DFT results

| Compound | Symmetry | Case | Functional | Remark | net magnetic moment μ [Bohr magnetons per atom] |
|---|---|---|---|---|---|
| Co2Fe7Ge2Mn5 | Pm | - | PBEsol | - | 1.9 |
| (010)-oriented CoFe2Pt3 surface | Cmmm | film thickness 11.4 Å | PBEsol | - | 1.5 |
| (010)-oriented AgCoF4 surface | Cmmm | film thickness 10.9 Å | r2SCAN | not the ground state | 0.7 |
| UO2Br | - | sheet | HSE06 | - | 0.2 |